DFT (PBEsol) run on delta′-LiAl3 (space group Pm-3m), (111) surface, 6.9 Å film finished: E_surf = 0.91 J/m²
DFT (PBE) run on TaNbO5 (space group No. 11), (010)-oriented surface, t_film = 7.7 Å finished: E_surf = 0.59 J/m²
DFT (PBE) run on TaTiSi2 (space group No. 65), (010)-oriented surface, t_film = 11.1 Å (remark: doubtful: it includes the strain energy of another functional's geometry) finished: E_surf = 1.31 J/m²
PBE+rVV10L run on PdNiGeSi (space group Pmn21), (010) surface, 16.6 Å film (remark: doubtful: it includes the strain energy of another functional's geometry) finished: E_surf = 1.54 J/m²